Calculated properties

With SevenNet-l3i5 (machine-learned potential), we obtain for LuPt$_4$P$_2$ (P4$_2$/mnm) a lowest zone-center optical phonon frequency (negative if imaginary) of -55.49 1/cm.
With SevenNet-l3i5 (machine-learned potential), we obtain for SrCd2As2 (P-3m1) a lowest zone-center optical phonon frequency (negative if imaginary) of 58.01 1/cm.
Calculations on AlIn<sub>3</sub>P<sub>2</sub>Sb<sub>2</sub> (R3m) with PBE yield a lowest zone-center optical phonon frequency (negative if imaginary) of 22.64 1/cm.
Calculations on Ga<sub>2</sub>CO (P3m1) with SevenNet-0 (machine-learned potential) yield a lowest zone-center optical phonon frequency (negative if imaginary) of 91.71 1/cm.